When KTlSeO3 in P-3m1 is calculated with DFT-r2SCAN, the electron effective mass is 0.74 electron masses.

We ran r2SCAN+rVV10 on monoclinic RbLiYCl5 in C2/c, No. 15 and found that its electron effective mass is 1.90 electron masses.

When monoclinic C12H15ClO3 in P21, No. 4 is calculated with r2SCAN+rVV10, the electron effective mass is 6.80 electron masses.

When monoclinic C3H7ClFN in P21/c, No. 14 is calculated with r2SCAN+rVV10, the electron effective mass is 1.50 electron masses.

We ran r2SCAN+rVV10 on rhombohedral CaMgIn2Cl6 in R-3, No. 148 and found that its electron effective mass is 0.65 electron masses.

When α-NiS is calculated with DFT-r2SCAN, the electron effective mass is 0.77 electron masses.

When orthorhombic NaMn2MoF8 in Cmmm, No. 65 is calculated with r2SCAN+U, the electron effective mass is 0.57 electron masses.

When triclinic C9H12N6OS in P-1, No. 2 is calculated with r2SCAN+rVV10, the electron effective mass is 2.90 electron masses.

When hexagonal Ca3SiO5 in P63mc, No. 186 is calculated with DFT-r2SCAN, the electron effective mass is 0.51 electron masses.

We ran DFT-r2SCAN on monoclinic RbK2GdF6 in C2/m, No. 12 and found that its electron effective mass is 0.60 electron masses.

When Cs2Te5 in Cmcm is calculated with r2SCAN+rVV10, the electron effective mass is 0.35 electron masses.

When Ba4Mn2PtO10 in Cmce is calculated with r2SCAN+U, the electron effective mass is 6.10 electron masses.

We ran r2SCAN+U on triclinic BaV2(P2O7)2 in P-1, No. 2 and found that its electron effective mass is 20.00 electron masses.

When Sr3NiInO6 in P21/c is calculated with r2SCAN+U, the electron effective mass is 6.10 electron masses.

When trigonal Rb3DyV2O8 in P-3m1, No. 164 is calculated with DFT-r2SCAN, the electron effective mass is 1.60 electron masses.

We ran DFT-r2SCAN on tetragonal KTl2NpF8 in I-4m2, No. 119 and found that its electron effective mass is 14.00 electron masses.

We ran DFT-r2SCAN on orthorhombic RbLiAc2O4 in Cmcm, No. 63 and found that its electron effective mass is 0.47 electron masses.

We ran r2SCAN+rVV10 on monoclinic Ba2P2Se6 in P21/c, No. 14 and found that its electron effective mass is 1.10 electron masses.

We ran r2SCAN+rVV10 on Na3Ce2TiSe6 in C2/m and found that its electron effective mass is 1.70 electron masses.

We ran r2SCAN+rVV10 on trigonal WMo2Te4Se2 in P3m1, No. 156 and found that its electron effective mass is 0.68 electron masses.

When K4Pm3AcO8 in R-3m is calculated with DFT-r2SCAN, the electron effective mass is 0.74 electron masses.

When ZnIn2Te4 in I-4 is calculated with r2SCAN+rVV10, the electron effective mass is 0.16 electron masses.

We ran DFT-r2SCAN on monoclinic NaB3SeO7 in P21/c, No. 14 and found that its electron effective mass is 11.00 electron masses.

We ran r2SCAN+U+rVV10 on RbBiCo2Cl8 in R-3 and found that its electron effective mass is 13.00 electron masses.